First-principles data

Q: What does PBEsol at r2SCAN's lattice give for Bi on Si's site next to interstitial C in diamond cubic Si [Fd-3m] (charge +1, Cs symmetry, local vibrational mode: the 3rd highest of 3, mostly of atoms other than the defect's C)?
A: The vibrational wavenumber in the harmonic approximation using a cell with 64 sites and a single k point is 530 1/cm.

Task: estimate the rev-vdW-DF2 result for the band of the N-H stretch of NH bonded to Hf and N (one mode per cell) at the reacting site after the step O-HfCl3* + N2H4 → O-HfCl2(NHNH2)* + HCl (earlier: HfCl4 binds at O-H and loses Cl as HCl) on α-cristobalite SiO2(101) with 4.9 single silanols per nm² (1.6 nm² cell) (remark: such values missed their lab check in r2SCAN+rVV10; the product may have lower forms).
Answer: band position (harmonic approximation) 3379 1/cm